Calculated properties

Li replacing Zn next to Li replacing Zn in wurtzite zinc oxide in P63mc (charge -1, spin 1/2, about C1 symmetry, nucleus: Li with 3 O at 1.88 to 1.90 Å, part of the defect, 2.49 Å from the atom with the most spin) was studied in hybrid DFT (HSE06), where its ⁷Li Fermi contact coupling A_iso equals -2.89 MHz, its axial component b of the ⁷Li hyperfine tensor (A∥ = A_iso + 2b) equals 2.21 MHz, its quadrupole coupling constant χ(⁷Li) equals -0.39 MHz, its EFG asymmetry parameter η equals 0.12 and its Voronoi spin population of the atom equals 0.008 electrons.
The band of the antisymmetric Co-C stretch of CH bonded to two C and Co (2 modes per cell) at the reacting site after the step CoCp(CO)2 → Co(C5H5)(CO)* + CO* on bare Rh(111) (1.0 nm² cell) was studied in DFT (PBEsol) (remark: such values missed their lab check in r2SCAN+rVV10; the product may have lower forms), where its intensity-weighted average harmonic wavenumber equals 368 cm⁻¹.
Within DFT (r2SCAN), an O atom (bonded to 3 Ga; 3.56 Å from the defect) at an O vacancy holding two H (charge 0; as two H on metals; the missing O was bonded to 1 In and 2 Ga; nearest metals Ga at 2.0 Å, In at 2.0 Å, Ga at 2.4 Å, Ga at 3.0 Å and Ga at 3.2 Å) in indium gallium oxide (amorphous, 1 In per 5 Ga) (remark: not checked against measurements; a learned potential made the glass; with the core hole its sign may differ) is found to have an initial-state chemical shift of the O 1s binding energy from its mean in the defect-free film of -0.04 eV and an initial-state O 1s core-level binding energy shift relative to the same atom in the defect-free structure of 0.09 eV.
a near-interfacial As vacancy in the HfO2/GaAs(001) heterostructure (Ga-terminated substrate) (interface 1, upper (001) surface of GaAs, cation-terminated, adjoining HfO2: site 7.6 Å within GaAs, bonded to 4 Ga) was studied in hybrid DFT (HSE06) (remark: one site in one model; a metastable level; this method missed its lab check), where its ε(0/-1) − E_VBM, a-HfO2 equals 2.68 eV and its CTL (0/-1) depth below the a-HfO2 CBM equals 2.87 eV.
Within DFT (PBEsol), interstitial Ta in cubic BAs in F-43m (in the lowest form on its migration path) (remark: not checked against measurements) is found to have a lowest principal elastic dipole moment at charge +1 and EF = Ev (positive sign: defect expands the lattice) of 12.8 eV, an elastic dipole tensor, middle principal component, q = +1, EF at VBM, positive if the defect expands the lattice of 12.8 eV and a most positive principal value of the elastic dipole tensor for charge state +1, Fermi level pinned at the VBM (positive for an expansive defect) of 35.6 eV.
the reaction Ir(acac)(CO)2* + H* → Ir(CO)2* + Hacac* on Ir(211) precovered with 5.5 H per nm² (1.82 nm² cell, Hacac: acetylacetone (enol), acac: acetylacetonate) was studied in RPBE//rev-vdW-DF2 (remark: an adsorbed state may be short-lived; the barrier may be too low, as DFT didn't follow the whole path; DFT didn't follow the whole path), where its Ea relative to separately adsorbed reactants equals 0.76 eV.
Zn on one Ti site 4.2 Å below the TiN(100) surface was studied in BEEF-vdW on rescaled rev-vdW-DF2 geometries (remark: the same calculation in rev-vdW-DF2 missed its lab check on pure metals), where its Zn_Ti defect formation energy with chemical potentials from solid Zn and solid Ti equals 3.99 eV.
Mo on Si's site in 3C-SiC in F-43m (net spin 1 μB at charge +1 and 2 μB at charge 0) was studied in DFT (r2SCAN) (remark: such values missed their lab check), where its reorganization energy in charge state +1, from the optimized geometry of charge state 0 equals 0.30 eV, its electron–phonon coupling strength (Huang–Rhys factor) in charge state +1, from the geometry of charge state 0 equals 3.5, its effective vibrational energy ħΩ of the charge +1 state along the +1/0 configuration coordinate equals 77 meV, its reorganization energy in charge state 0, from the optimized geometry of charge state +1 equals 0.30 eV, its electron–phonon coupling strength (Huang–Rhys factor) in charge state 0, from the geometry of charge state +1 equals 3.5 and its effective vibrational energy ħΩ of the charge 0 state along the +1/0 configuration coordinate equals 76 meV.